Relaxed structures from a DFT study of EtOH adsorbed on bare diamond(100), with symmetric dimers (2×1)

They can include metastable forms and reference structures, such as a clean host or a free molecule. Learned potentials proposed many of the starting structures, and made any amorphous part.

A slab (C130H22O), relaxed in r2SCAN+rVV10 with the first 64 atoms held:
153
Lattice="10.0616 0 0 0 10.0616 0 0 0 28" pbc="T T F"
H 0.001 0.067 5
H 2.516 0.067 5
H 5.032 0.066 5
H 7.547 0.067 5
H 0.001 2.549 5.038
H 2.516 2.549 5.038
H 5.032 2.549 5.038
H 7.547 2.549 5.038
H 0 5.096 5.001
H 2.516 5.096 5.001
H 5.031 5.096 5.001
H 7.546 5.096 5.001
H 0 7.579 5.038
H 2.516 7.579 5.038
H 5.031 7.579 5.038
H 7.546 7.579 5.038
C 0.001 0.481 6.013
C 2.516 0.481 6.013
C 5.032 0.481 6.013
C 7.547 0.481 6.013
C 0.001 2.103 6.038
C 2.516 2.103 6.038
C 5.032 2.103 6.038
C 7.547 2.103 6.038
C 0.001 5.511 6.014
C 2.516 5.511 6.014
C 5.031 5.511 6.014
C 7.547 5.511 6.014
C 0 7.133 6.038
C 2.516 7.133 6.038
C 5.031 7.133 6.038
C 7.547 7.133 6.038
C 1.258 0.115 6.818
C 3.774 0.115 6.818
C 6.289 0.115 6.818
C 8.805 0.115 6.818
C 1.258 5.146 6.818
C 3.774 5.146 6.818
C 6.289 5.146 6.818
C 8.804 5.146 6.818
C 1.258 2.451 6.853
C 3.774 2.451 6.853
C 6.289 2.451 6.853
C 8.805 2.451 6.853
C 1.258 7.481 6.852
C 3.774 7.481 6.853
C 6.289 7.481 6.853
C 8.804 7.481 6.853
C 1.258 3.819 7.641
C 3.774 3.819 7.641
C 6.289 3.819 7.641
C 8.804 3.819 7.641
C 1.258 8.85 7.641
C 3.774 8.85 7.641
C 6.289 8.85 7.641
C 8.804 8.85 7.641
C 1.258 1.255 7.83
C 3.774 1.255 7.829
C 6.289 1.255 7.83
C 8.805 1.255 7.829
C 1.258 6.286 7.829
C 3.774 6.286 7.83
C 6.289 6.286 7.83
C 8.804 6.286 7.83
C 0 3.821 8.565
C 2.516 3.821 8.565
C 5.031 3.821 8.565
C 7.547 3.821 8.565
C 0 8.851 8.565
C 2.516 8.851 8.565
C 5.032 8.851 8.566
C 7.547 8.851 8.565
C 0.001 1.257 8.682
C 2.516 1.257 8.681
C 5.031 1.257 8.681
C 7.547 1.257 8.681
C 0.001 6.288 8.681
C 2.516 6.289 8.681
C 5.031 6.288 8.681
C 7.547 6.289 8.682
C 0.001 2.564 9.438
C 2.516 2.565 9.438
C 5.031 2.565 9.437
C 7.547 2.565 9.438
C 0.001 7.596 9.438
C 2.516 7.596 9.438
C 5.031 7.594 9.439
C 7.547 7.596 9.438
C 0.001 0.014 9.601
C 2.516 0.014 9.601
C 5.031 0.013 9.601
C 7.547 0.014 9.601
C 0.001 5.045 9.601
C 2.516 5.045 9.6
C 5.031 5.045 9.601
C 7.547 5.045 9.601
C 1.258 2.566 10.275
C 3.774 2.566 10.273
C 6.289 2.566 10.274
C 8.804 2.567 10.275
C 1.258 7.597 10.275
C 3.773 7.594 10.276
C 6.289 7.594 10.276
C 8.805 7.597 10.274
C 1.259 0.013 10.544
C 3.774 0.013 10.544
C 6.288 0.013 10.544
C 8.804 0.013 10.544
C 1.258 5.045 10.543
C 3.773 5.046 10.543
C 6.289 5.046 10.543
C 8.805 5.045 10.543
C 1.258 1.377 11.329
C 3.774 1.378 11.326
C 6.289 1.377 11.326
C 8.805 1.377 11.329
C 1.258 6.408 11.328
C 3.774 6.41 11.326
C 6.288 6.409 11.327
C 8.805 6.408 11.328
C 1.258 3.709 11.354
C 3.773 3.711 11.352
C 6.29 3.711 11.353
C 8.805 3.709 11.353
C 1.259 8.738 11.354
C 3.775 8.738 11.356
C 6.288 8.737 11.354
C 8.804 8.738 11.353
C 0.001 1.849 12.011
C 2.517 1.849 12.01
C 5.032 1.848 12.013
C 7.546 1.849 12.01
C 0.001 3.224 12.026
C 2.516 3.224 12.025
C 5.031 3.225 12.016
C 7.546 3.225 12.026
C 0.001 6.88 12.009
C 2.516 6.878 12.011
C 5.031 6.869 12.026
C 7.547 6.877 12.01
C 5.031 8.244 12.015
C 0.001 8.255 12.027
C 2.517 8.252 12.026
C 7.546 8.253 12.025
H 4.884 0.819 13.926
H 7.062 9.89 13.949
O 5.002 9.976 14.252
H 6.199 7.722 14.846
C 6.328 9.862 14.771
H 6.548 0.647 15.432
C 6.431 8.553 15.512
H 7.444 8.415 15.894
H 5.733 8.532 16.349

A slab (C130H22O), relaxed in r2SCAN+rVV10 with the first 64 atoms held:
153
Lattice="10.0616 0 0 0 10.0616 0 0 0 28" pbc="T T F"
H 0.001 0.067 5
H 2.516 0.067 5
H 5.032 0.066 5
H 7.547 0.067 5
H 0.001 2.549 5.038
H 2.516 2.549 5.038
H 5.032 2.549 5.038
H 7.547 2.549 5.038
H 0 5.096 5.001
H 2.516 5.096 5.001
H 5.031 5.096 5.001
H 7.546 5.096 5.001
H 0 7.579 5.038
H 2.516 7.579 5.038
H 5.031 7.579 5.038
H 7.546 7.579 5.038
C 0.001 0.481 6.013
C 2.516 0.481 6.013
C 5.032 0.481 6.013
C 7.547 0.481 6.013
C 0.001 2.103 6.038
C 2.516 2.103 6.038
C 5.032 2.103 6.038
C 7.547 2.103 6.038
C 0.001 5.511 6.014
C 2.516 5.511 6.014
C 5.031 5.511 6.014
C 7.547 5.511 6.014
C 0 7.133 6.038
C 2.516 7.133 6.038
C 5.031 7.133 6.038
C 7.547 7.133 6.038
C 1.258 0.115 6.818
C 3.774 0.115 6.818
C 6.289 0.115 6.818
C 8.805 0.115 6.818
C 1.258 5.146 6.818
C 3.774 5.146 6.818
C 6.289 5.146 6.818
C 8.804 5.146 6.818
C 1.258 2.451 6.853
C 3.774 2.451 6.853
C 6.289 2.451 6.853
C 8.805 2.451 6.853
C 1.258 7.481 6.852
C 3.774 7.481 6.853
C 6.289 7.481 6.853
C 8.804 7.481 6.853
C 1.258 3.819 7.641
C 3.774 3.819 7.641
C 6.289 3.819 7.641
C 8.804 3.819 7.641
C 1.258 8.85 7.641
C 3.774 8.85 7.641
C 6.289 8.85 7.641
C 8.804 8.85 7.641
C 1.258 1.255 7.83
C 3.774 1.255 7.829
C 6.289 1.255 7.83
C 8.805 1.255 7.829
C 1.258 6.286 7.829
C 3.774 6.286 7.83
C 6.289 6.286 7.83
C 8.804 6.286 7.83
C 0 3.821 8.565
C 2.516 3.821 8.565
C 5.032 3.82 8.566
C 7.546 3.821 8.565
C 0.001 8.852 8.565
C 2.516 8.852 8.565
C 5.031 8.852 8.566
C 7.546 8.852 8.566
C 0 1.258 8.681
C 2.516 1.258 8.681
C 5.032 1.258 8.681
C 7.547 1.258 8.681
C 0 6.288 8.681
C 2.516 6.288 8.681
C 5.032 6.288 8.681
C 7.546 6.288 8.682
C 0 2.564 9.438
C 2.516 2.565 9.438
C 5.031 2.564 9.439
C 7.547 2.564 9.438
C 0 7.595 9.438
C 2.516 7.595 9.437
C 5.031 7.595 9.438
C 7.547 7.596 9.438
C 0.001 0.014 9.601
C 2.516 0.015 9.601
C 5.031 0.015 9.601
C 7.547 0.014 9.601
C 0 5.045 9.6
C 2.516 5.045 9.6
C 5.031 5.045 9.601
C 7.546 5.045 9.601
C 1.258 2.569 10.276
C 3.774 2.569 10.276
C 6.289 2.566 10.275
C 8.804 2.567 10.274
C 1.258 7.598 10.274
C 3.773 7.598 10.273
C 6.289 7.598 10.275
C 8.804 7.597 10.275
C 1.259 0.015 10.544
C 3.773 0.015 10.544
C 6.289 0.015 10.544
C 8.805 0.014 10.544
C 1.258 5.043 10.543
C 3.774 5.043 10.543
C 6.289 5.044 10.544
C 8.804 5.044 10.543
C 1.259 1.379 11.329
C 3.773 1.378 11.331
C 6.288 1.378 11.33
C 8.805 1.378 11.328
C 1.258 6.405 11.328
C 3.774 6.405 11.327
C 6.289 6.408 11.329
C 8.804 6.408 11.328
C 1.259 3.707 11.352
C 3.773 3.707 11.351
C 6.289 3.708 11.353
C 8.804 3.708 11.352
C 1.258 8.739 11.351
C 3.773 8.739 11.351
C 6.289 8.74 11.354
C 8.804 8.739 11.353
C 7.547 1.85 12.011
C 0.001 1.852 12.009
C 2.516 1.86 12
C 5.03 1.852 12.011
C 0 3.227 12.026
C 2.516 3.234 12.04
C 5.031 3.226 12.027
C 7.547 3.225 12.025
C 0.001 6.88 12.01
C 2.516 6.879 12.001
C 5.031 6.881 12.009
C 7.547 6.88 12.011
C 0.001 8.255 12.025
C 2.516 8.256 12.027
C 5.031 8.256 12.026
C 7.547 8.255 12.026
H 0.483 0.175 13.928
H 2.67 9.246 13.971
O 2.536 0.092 14.277
C 1.199 0.202 14.767
H 1.326 2.342 14.855
H 0.965 9.414 15.419
C 1.075 1.507 15.511
H 0.052 1.643 15.867
H 1.751 1.524 16.367

A slab (C130H22O), relaxed in r2SCAN+rVV10 with the first 64 atoms held:
153
Lattice="10.0616 0 0 0 10.0616 0 0 0 28" pbc="T T F"
H 0.001 0.067 5
H 2.516 0.067 5
H 5.032 0.066 5
H 7.547 0.067 5
H 0.001 2.549 5.038
H 2.516 2.549 5.038
H 5.032 2.549 5.038
H 7.547 2.549 5.038
H 0 5.096 5.001
H 2.516 5.096 5.001
H 5.031 5.096 5.001
H 7.546 5.096 5.001
H 0 7.579 5.038
H 2.516 7.579 5.038
H 5.031 7.579 5.038
H 7.546 7.579 5.038
C 0.001 0.481 6.013
C 2.516 0.481 6.013
C 5.032 0.481 6.013
C 7.547 0.481 6.013
C 0.001 2.103 6.038
C 2.516 2.103 6.038
C 5.032 2.103 6.038
C 7.547 2.103 6.038
C 0.001 5.511 6.014
C 2.516 5.511 6.014
C 5.031 5.511 6.014
C 7.547 5.511 6.014
C 0 7.133 6.038
C 2.516 7.133 6.038
C 5.031 7.133 6.038
C 7.547 7.133 6.038
C 1.258 0.115 6.818
C 3.774 0.115 6.818
C 6.289 0.115 6.818
C 8.805 0.115 6.818
C 1.258 5.146 6.818
C 3.774 5.146 6.818
C 6.289 5.146 6.818
C 8.804 5.146 6.818
C 1.258 2.451 6.853
C 3.774 2.451 6.853
C 6.289 2.451 6.853
C 8.805 2.451 6.853
C 1.258 7.481 6.852
C 3.774 7.481 6.853
C 6.289 7.481 6.853
C 8.804 7.481 6.853
C 1.258 3.819 7.641
C 3.774 3.819 7.641
C 6.289 3.819 7.641
C 8.804 3.819 7.641
C 1.258 8.85 7.641
C 3.774 8.85 7.641
C 6.289 8.85 7.641
C 8.804 8.85 7.641
C 1.258 1.255 7.83
C 3.774 1.255 7.829
C 6.289 1.255 7.83
C 8.805 1.255 7.829
C 1.258 6.286 7.829
C 3.774 6.286 7.83
C 6.289 6.286 7.83
C 8.804 6.286 7.83
C 0.001 3.821 8.565
C 2.516 3.821 8.565
C 5.031 3.821 8.565
C 7.546 3.821 8.565
C 0 8.852 8.566
C 2.516 8.852 8.566
C 5.031 8.852 8.566
C 7.547 8.852 8.565
C 0.001 1.258 8.682
C 2.516 1.258 8.681
C 5.031 1.257 8.681
C 7.547 1.258 8.681
C 0.001 6.288 8.681
C 2.516 6.288 8.681
C 5.031 6.288 8.682
C 7.546 6.288 8.681
C 0.001 2.564 9.438
C 2.516 2.564 9.438
C 5.031 2.564 9.438
C 7.547 2.565 9.438
C 0.001 7.595 9.438
C 2.516 7.596 9.438
C 5.031 7.595 9.438
C 7.547 7.596 9.438
C 0 0.014 9.602
C 2.516 0.014 9.602
C 5.031 0.014 9.601
C 7.547 0.015 9.601
C 0.001 5.045 9.6
C 2.516 5.045 9.601
C 5.031 5.045 9.601
C 7.547 5.045 9.601
C 1.259 2.568 10.275
C 3.774 2.566 10.275
C 6.289 2.568 10.275
C 8.805 2.569 10.275
C 1.258 7.597 10.275
C 3.774 7.597 10.275
C 6.289 7.598 10.274
C 8.804 7.597 10.274
C 1.258 0.014 10.545
C 3.774 0.014 10.544
C 6.29 0.015 10.544
C 8.804 0.015 10.545
C 1.259 5.045 10.543
C 3.774 5.044 10.543
C 6.289 5.043 10.543
C 8.805 5.043 10.543
C 1.257 1.378 11.33
C 3.774 1.378 11.33
C 6.29 1.378 11.33
C 8.805 1.378 11.33
C 8.804 3.707 11.35
C 1.258 6.408 11.328
C 3.773 6.408 11.329
C 6.288 6.406 11.328
C 8.805 6.406 11.327
C 1.259 3.708 11.353
C 3.774 3.708 11.353
C 6.289 3.708 11.353
C 1.258 8.739 11.355
C 3.773 8.739 11.354
C 6.289 8.739 11.352
C 8.805 8.739 11.352
C 5.032 1.85 12.013
C -0.001 1.856 12.004
C 2.515 1.851 12.012
C 7.549 1.857 12
C 0.001 3.229 12.03
C 2.516 3.225 12.026
C 5.032 3.225 12.024
C 7.547 3.231 12.035
C 0 6.878 12.013
C 2.516 6.88 12.011
C 5.032 6.88 12.009
C 7.547 6.879 12.003
C 0 8.252 12.022
C 2.515 8.254 12.026
C 5.032 8.256 12.026
C 7.547 8.255 12.025
H 8.055 9.225 14.036
O 8.444 0.036 14.17
H 6.735 1.045 14.798
H 8.702 2.579 14.821
C 7.705 0.713 15.194
C 8.52 1.897 15.652
H 7.513 0.031 16.029
H 9.483 1.568 16.045
H 7.989 2.44 16.435

A slab (C130H22O), relaxed in r2SCAN+rVV10 with the first 64 atoms held:
153
Lattice="10.0616 0 0 0 10.0616 0 0 0 28" pbc="T T F"
H 0.001 0.067 5
H 2.516 0.067 5
H 5.032 0.066 5
H 7.547 0.067 5
H 0.001 2.549 5.038
H 2.516 2.549 5.038
H 5.032 2.549 5.038
H 7.547 2.549 5.038
H 0 5.096 5.001
H 2.516 5.096 5.001
H 5.031 5.096 5.001
H 7.546 5.096 5.001
H 0 7.579 5.038
H 2.516 7.579 5.038
H 5.031 7.579 5.038
H 7.546 7.579 5.038
C 0.001 0.481 6.013
C 2.516 0.481 6.013
C 5.032 0.481 6.013
C 7.547 0.481 6.013
C 0.001 2.103 6.038
C 2.516 2.103 6.038
C 5.032 2.103 6.038
C 7.547 2.103 6.038
C 0.001 5.511 6.014
C 2.516 5.511 6.014
C 5.031 5.511 6.014
C 7.547 5.511 6.014
C 0 7.133 6.038
C 2.516 7.133 6.038
C 5.031 7.133 6.038
C 7.547 7.133 6.038
C 1.258 0.115 6.818
C 3.774 0.115 6.818
C 6.289 0.115 6.818
C 8.805 0.115 6.818
C 1.258 5.146 6.818
C 3.774 5.146 6.818
C 6.289 5.146 6.818
C 8.804 5.146 6.818
C 1.258 2.451 6.853
C 3.774 2.451 6.853
C 6.289 2.451 6.853
C 8.805 2.451 6.853
C 1.258 7.481 6.852
C 3.774 7.481 6.853
C 6.289 7.481 6.853
C 8.804 7.481 6.853
C 1.258 3.819 7.641
C 3.774 3.819 7.641
C 6.289 3.819 7.641
C 8.804 3.819 7.641
C 1.258 8.85 7.641
C 3.774 8.85 7.641
C 6.289 8.85 7.641
C 8.804 8.85 7.641
C 1.258 1.255 7.83
C 3.774 1.255 7.829
C 6.289 1.255 7.83
C 8.805 1.255 7.829
C 1.258 6.286 7.829
C 3.774 6.286 7.83
C 6.289 6.286 7.83
C 8.804 6.286 7.83
C 0.002 3.821 8.562
C 2.516 3.821 8.564
C 5.03 3.821 8.563
C 7.547 3.821 8.561
C 5.035 8.85 8.571
C 10.059 8.85 8.571
C 2.516 8.851 8.565
C 7.546 8.851 8.566
C 0.001 1.257 8.681
C 2.516 1.257 8.681
C 5.031 1.257 8.681
C 7.547 1.258 8.68
C 2.516 6.288 8.68
C 5.034 6.291 8.685
C 7.546 6.29 8.68
C 10.06 6.291 8.684
C 0.002 2.564 9.435
C 2.516 2.564 9.437
C 5.03 2.564 9.435
C 7.547 2.566 9.434
C 2.516 7.595 9.437
C 7.547 7.596 9.441
C 5.043 7.595 9.454
C 10.051 7.595 9.453
C -0.001 0.013 9.601
C 2.516 0.013 9.601
C 5.033 0.013 9.601
C 7.547 0.014 9.598
C 0.001 5.043 9.594
C 2.516 5.044 9.598
C 5.031 5.043 9.595
C 7.547 5.042 9.59
C 1.259 2.566 10.273
C 3.774 2.566 10.273
C 6.289 2.57 10.269
C 8.806 2.57 10.269
C 1.256 7.596 10.276
C 3.775 7.596 10.276
C 6.318 7.595 10.303
C 8.777 7.596 10.301
C 1.257 0.012 10.544
C 3.775 0.012 10.544
C 6.291 0.013 10.541
C 8.802 0.013 10.54
C 1.258 5.044 10.539
C 3.773 5.044 10.539
C 6.287 5.044 10.527
C 8.807 5.044 10.527
C 1.257 1.377 11.328
C 3.775 1.378 11.328
C 6.29 1.383 11.32
C 8.805 1.381 11.321
C 6.289 3.713 11.342
C 8.806 3.712 11.342
C 1.256 6.406 11.324
C 3.775 6.405 11.324
C 6.305 6.401 11.312
C 8.79 6.401 11.31
C 1.259 3.709 11.351
C 3.773 3.71 11.35
C 1.255 8.736 11.354
C 3.775 8.736 11.353
C 6.304 8.736 11.361
C 8.787 8.737 11.357
C 2.516 1.85 12.01
C 5.034 1.853 12.008
C 7.548 1.866 11.99
C 10.06 1.851 12.009
C 0 3.227 12.019
C 2.516 3.225 12.023
C 5.033 3.228 12.018
C 7.547 3.241 12.026
C 2.515 6.876 12.009
C 5.041 6.87 11.998
C 10.052 6.872 11.997
C 5.037 8.247 12.016
C 10.052 8.248 12.017
C 2.515 8.251 12.027
C 7.549 6.733 12.125
C 7.544 8.338 12.195
H 7.55 6.311 13.129
O 7.58 8.658 13.555
H 5.978 9.97 13.642
H 7.58 0.668 13.714
C 6.995 9.855 14.041
C 6.973 9.772 15.546
H 6.369 8.925 15.871
H 7.984 9.65 15.935
H 6.548 0.626 15.96

A slab (C130H22O), relaxed in r2SCAN+rVV10 with the first 64 atoms held:
153
Lattice="10.0616 0 0 0 10.0616 0 0 0 28" pbc="T T F"
H 0.001 0.067 5
H 2.516 0.067 5
H 5.032 0.066 5
H 7.547 0.067 5
H 0.001 2.549 5.038
H 2.516 2.549 5.038
H 5.032 2.549 5.038
H 7.547 2.549 5.038
H 0 5.096 5.001
H 2.516 5.096 5.001
H 5.031 5.096 5.001
H 7.546 5.096 5.001
H 0 7.579 5.038
H 2.516 7.579 5.038
H 5.031 7.579 5.038
H 7.546 7.579 5.038
C 0.001 0.481 6.013
C 2.516 0.481 6.013
C 5.032 0.481 6.013
C 7.547 0.481 6.013
C 0.001 2.103 6.038
C 2.516 2.103 6.038
C 5.032 2.103 6.038
C 7.547 2.103 6.038
C 0.001 5.511 6.014
C 2.516 5.511 6.014
C 5.031 5.511 6.014
C 7.547 5.511 6.014
C 0 7.133 6.038
C 2.516 7.133 6.038
C 5.031 7.133 6.038
C 7.547 7.133 6.038
C 1.258 0.115 6.818
C 3.774 0.115 6.818
C 6.289 0.115 6.818
C 8.805 0.115 6.818
C 1.258 5.146 6.818
C 3.774 5.146 6.818
C 6.289 5.146 6.818
C 8.804 5.146 6.818
C 1.258 2.451 6.853
C 3.774 2.451 6.853
C 6.289 2.451 6.853
C 8.805 2.451 6.853
C 1.258 7.481 6.852
C 3.774 7.481 6.853
C 6.289 7.481 6.853
C 8.804 7.481 6.853
C 1.258 3.819 7.641
C 3.774 3.819 7.641
C 6.289 3.819 7.641
C 8.804 3.819 7.641
C 1.258 8.85 7.641
C 3.774 8.85 7.641
C 6.289 8.85 7.641
C 8.804 8.85 7.641
C 1.258 1.255 7.83
C 3.774 1.255 7.829
C 6.289 1.255 7.83
C 8.805 1.255 7.829
C 1.258 6.286 7.829
C 3.774 6.286 7.83
C 6.289 6.286 7.83
C 8.804 6.286 7.83
C 0.002 3.821 8.562
C 2.516 3.821 8.564
C 5.03 3.821 8.562
C 7.547 3.821 8.56
C 5.035 8.85 8.571
C 10.058 8.85 8.571
C 2.516 8.851 8.565
C 7.547 8.851 8.566
C 0.001 1.256 8.681
C 2.516 1.256 8.681
C 5.031 1.256 8.681
C 7.547 1.258 8.68
C 2.516 6.288 8.68
C 5.034 6.291 8.685
C 7.547 6.29 8.68
C 10.059 6.291 8.685
C 0.002 2.564 9.435
C 2.516 2.564 9.437
C 5.03 2.564 9.434
C 7.547 2.566 9.433
C 2.516 7.595 9.437
C 7.547 7.596 9.442
C 5.043 7.596 9.454
C 10.051 7.596 9.454
C 2.516 0.013 9.602
C 5.033 0.013 9.602
C 7.547 0.014 9.599
C 10.061 0.013 9.602
C 0.001 5.043 9.593
C 2.516 5.044 9.598
C 5.03 5.043 9.593
C 7.547 5.042 9.589
C 1.259 2.566 10.272
C 3.773 2.566 10.273
C 6.287 2.571 10.267
C 8.805 2.571 10.268
C 1.257 7.596 10.275
C 3.775 7.596 10.276
C 6.317 7.597 10.304
C 8.776 7.596 10.304
C 1.257 0.012 10.545
C 3.775 0.012 10.545
C 6.292 0.012 10.542
C 8.802 0.012 10.543
C 1.259 5.043 10.538
C 3.773 5.044 10.539
C 6.286 5.043 10.525
C 8.807 5.043 10.525
C 1.257 1.378 11.328
C 3.774 1.377 11.328
C 6.288 1.383 11.315
C 8.804 1.382 11.32
C 1.259 3.709 11.349
C 6.288 3.713 11.34
C 8.805 3.713 11.342
C 1.257 6.404 11.323
C 3.776 6.405 11.323
C 6.303 6.399 11.309
C 8.79 6.399 11.309
C 3.773 3.71 11.35
C 1.256 8.735 11.354
C 3.776 8.735 11.355
C 6.306 8.736 11.366
C 8.789 8.736 11.368
C 2.516 1.85 12.01
C 5.034 1.852 12.008
C 7.546 1.866 11.987
C 10.06 1.855 12.005
C 0 3.23 12.019
C 2.516 3.225 12.023
C 5.032 3.228 12.017
C 7.546 3.241 12.023
C 2.516 6.875 12.008
C 5.041 6.87 11.997
C 10.053 6.868 11.997
C 5.039 8.248 12.02
C 10.056 8.245 12.018
C 2.516 8.25 12.027
C 7.547 6.724 12.121
C 7.547 8.326 12.208
H 7.546 6.296 13.122
H 7.31 0.579 13.447
O 7.525 8.566 13.582
H 9.735 0.088 13.937
C 7.601 9.863 14.165
C 8.977 0.08 14.723
H 6.848 9.875 14.959
H 8.992 1.056 15.213
H 9.252 9.377 15.45

A slab (C130H22O), relaxed in r2SCAN+rVV10 with the first 64 atoms held:
153
Lattice="10.0616 0 0 0 10.0616 0 0 0 28" pbc="T T F"
H 0.001 0.067 5
H 2.516 0.067 5
H 5.032 0.066 5
H 7.547 0.067 5
H 0.001 2.549 5.038
H 2.516 2.549 5.038
H 5.032 2.549 5.038
H 7.547 2.549 5.038
H 0 5.096 5.001
H 2.516 5.096 5.001
H 5.031 5.096 5.001
H 7.546 5.096 5.001
H 0 7.579 5.038
H 2.516 7.579 5.038
H 5.031 7.579 5.038
H 7.546 7.579 5.038
C 0.001 0.481 6.013
C 2.516 0.481 6.013
C 5.032 0.481 6.013
C 7.547 0.481 6.013
C 0.001 2.103 6.038
C 2.516 2.103 6.038
C 5.032 2.103 6.038
C 7.547 2.103 6.038
C 0.001 5.511 6.014
C 2.516 5.511 6.014
C 5.031 5.511 6.014
C 7.547 5.511 6.014
C 0 7.133 6.038
C 2.516 7.133 6.038
C 5.031 7.133 6.038
C 7.547 7.133 6.038
C 1.258 0.115 6.818
C 3.774 0.115 6.818
C 6.289 0.115 6.818
C 8.805 0.115 6.818
C 1.258 5.146 6.818
C 3.774 5.146 6.818
C 6.289 5.146 6.818
C 8.804 5.146 6.818
C 1.258 2.451 6.853
C 3.774 2.451 6.853
C 6.289 2.451 6.853
C 8.805 2.451 6.853
C 1.258 7.481 6.852
C 3.774 7.481 6.853
C 6.289 7.481 6.853
C 8.804 7.481 6.853
C 1.258 3.819 7.641
C 3.774 3.819 7.641
C 6.289 3.819 7.641
C 8.804 3.819 7.641
C 1.258 8.85 7.641
C 3.774 8.85 7.641
C 6.289 8.85 7.641
C 8.804 8.85 7.641
C 1.258 1.255 7.83
C 3.774 1.255 7.829
C 6.289 1.255 7.83
C 8.805 1.255 7.829
C 1.258 6.286 7.829
C 3.774 6.286 7.83
C 6.289 6.286 7.83
C 8.804 6.286 7.83
C 0 3.821 8.565
C 2.516 3.821 8.565
C 5.031 3.821 8.565
C 7.547 3.821 8.565
C 0 8.852 8.565
C 2.516 8.852 8.565
C 5.031 8.852 8.566
C 7.547 8.851 8.566
C 0.001 1.258 8.681
C 2.516 1.258 8.681
C 5.031 1.258 8.682
C 7.547 1.258 8.681
C 0.001 6.288 8.681
C 2.516 6.288 8.681
C 5.031 6.288 8.681
C 7.547 6.288 8.681
C 0.001 2.564 9.438
C 2.516 2.564 9.438
C 5.031 2.564 9.438
C 7.547 2.565 9.438
C 0.001 7.596 9.438
C 2.516 7.596 9.438
C 5.031 7.596 9.438
C 7.547 7.594 9.438
C 0 0.014 9.601
C 2.516 0.014 9.601
C 5.032 0.015 9.601
C 7.547 0.015 9.601
C 0.001 5.045 9.601
C 2.516 5.045 9.601
C 5.031 5.045 9.601
C 7.547 5.045 9.6
C 1.258 2.567 10.274
C 3.774 2.567 10.275
C 6.289 2.569 10.275
C 8.805 2.569 10.275
C 1.258 7.598 10.275
C 3.774 7.598 10.275
C 6.288 7.595 10.274
C 8.805 7.595 10.275
C 1.258 0.014 10.544
C 3.774 0.015 10.545
C 6.29 0.015 10.545
C 8.804 0.014 10.544
C 1.258 5.045 10.543
C 3.773 5.044 10.543
C 6.289 5.044 10.543
C 8.805 5.044 10.543
C 1.258 1.378 11.329
C 3.775 1.378 11.33
C 6.29 1.378 11.331
C 8.803 1.378 11.33
C 1.259 6.408 11.328
C 3.773 6.407 11.329
C 6.289 6.407 11.326
C 8.804 6.406 11.328
C 1.259 3.709 11.353
C 3.774 3.708 11.353
C 6.289 3.708 11.351
C 8.804 3.708 11.351
C 1.258 8.739 11.354
C 3.774 8.739 11.354
C 6.29 8.739 11.351
C 8.804 8.739 11.352
C 2.516 1.85 12.011
C 0 1.851 12.01
C 5.033 1.853 12.01
C 7.545 1.859 11.999
C 0.001 3.227 12.025
C 2.516 3.225 12.025
C 5.032 3.227 12.028
C 7.547 3.232 12.035
C 0 6.879 12.009
C 2.516 6.88 12.01
C 5.032 6.879 12.008
C 7.546 6.873 12.016
C 7.546 8.249 12.014
C -0.001 8.255 12.027
C 2.516 8.255 12.026
C 5.033 8.255 12.026
H 9.273 9.839 14.037
H 7.023 9.048 14.235
O 7.201 9.994 14.17
C 8.499 0.169 14.717
H 8.607 1.254 14.744
H 8.564 8.535 16.049
C 8.663 9.623 16.093
H 9.652 9.85 16.495
H 7.909 10.013 16.778
